First-principles data

transition-state theory on HSE06-D3(BJ)//r²SCAN+rVV10 gives the reaction O-H* + Al(OiPr)3 → O-Al(OiPr)2* + iPrOH (first ligand exchange) on hydroxylated α-cristobalite SiO2(101) (single silanols, 4.9 OH/nm²) (periodic cell with a 1.63 nm² cross section) (remark: r2SCAN+rVV10 missed its lab check on barriers; the products lie above the transition state) a base-10 logarithm of the forward reaction rate constant (s⁻¹) from the adsorbed complex at 100 °C of 11.2, a base-10 logarithm of the forward reaction rate constant (s⁻¹) from the adsorbed complex at 200 °C of 11.4, a base-10 logarithm of the forward reaction rate constant (s⁻¹) from the adsorbed complex at 300 °C of 11.6 and a base-10 logarithm of the forward reaction rate constant (s⁻¹) from the adsorbed complex at 400 °C of 11.7.